[r2SCAN] monoclinic AgSnTeO₆ [C2/c]: NN Te–O separation = 1.91 Å, NN Sn–O separation = 2.03 Å, NN Ag–O separation = 2.17 Å
[r2SCAN] monoclinic Fe₂Ni₅Pd₂ [C2/m]: B0 = 199 GPa
[r²SCAN+rVV10] monoclinic C₃₈H₃₂As₂ [C2]: NN C–H separation = 1.08 Å, first-neighbor distance r(C–C) = 1.39 Å, NN C–As separation = 1.95 Å
[r2SCAN] monoclinic K₃Zn₂O₄ [C2/c]: avg. Bader charge (K) = 0.82 e, avg. Bader charge (Zn) = 1.25 e, avg. Bader charge (O) = -1.24 e
[r2SCAN] triclinic Ca₄C₃S [P1]: E_form = -0.69 eV per atom
[r²SCAN+U+rVV10] monoclinic K₂PbCuCl₆ [P2₁/c]: magnitude of the spin contribution to the copper magnetic moment in the presence of SOC = 0.58 Bohr magnetons
[r2SCAN] orthorhombic Co₅Ga₃ [Cmmm]: ρλ along the worst axis = 17.2 ×10⁻¹⁶ Ω m², spin polarisation of the current = 97 %
[r2SCAN] orthorhombic palladium diantimonide [Pnnm]: Pd-4d N(EF) per eV per Pd atom = 0.24, Sb-5s N(EF) per eV per Sb atom = 0.076, Sb-5p N(EF) per eV per Sb atom = 0.40
[r²SCAN+U] NbVO4 [P21/c]: 46 component of the elastic stiffness tensor in Voigt notation = -55.1 GPa
[r²SCAN+SOC] tetragonal Hf₃Au₄Sn₄ [I-42m]: bandgap (r2SCAN, SOC included) = 0.49 eV
[r2SCAN] Ru3Rh2Pt [C2/m]: interband part of Im ε(ω) at a photon energy of 3 eV = 19, interband part of Im ε(ω) at a photon energy of 5 eV = 4.4
[r²SCAN+rVV10] C9H13NO5 [P-1]: NN C–H separation = 1.09 Å, NN C–O separation = 1.22 Å, NN C–N separation = 1.31 Å, NN O–N separation = 1.39 Å, first-neighbor distance r(C–C) = 1.40 Å
[r2SCAN] Mn2AlSi [I4/mmm]: mean imaginary dielectric constant ε₂ due to interband transitions at wavelengths of 800 to 2500 nm = 24
[r2SCAN] orthorhombic Pd₄InSb [Pnma]: mean Bader basin volume V_Bader of Pd = 17.5 Å3, mean Bader basin volume V_Bader of In = 16.0 Å3, mean Bader basin volume V_Bader of Sb = 17.0 Å3
[r²SCAN+rVV10] Cs2Li3Br5 [C2/m]: 44 component of the elastic stiffness tensor in Voigt notation = 7.7 GPa, 55 component of the elastic stiffness tensor in Voigt notation = 10.4 GPa, 66 component of the elastic stiffness tensor in Voigt notation = 13.1 GPa, 15 component of the elastic stiffness tensor in Voigt notation = -0.2 GPa, 25 component of the elastic stiffness tensor in Voigt notation = -1.0 GPa, 35 component of the elastic stiffness tensor in Voigt notation = 1.6 GPa
[r2SCAN] orthorhombic NiRuGaAl [Pmmm]: avg. Bader charge (Ni) = -0.77 e, avg. Bader charge (Ru) = -1.64 e, avg. Bader charge (Ga) = 0.39 e, avg. Bader charge (Al) = 2.01 e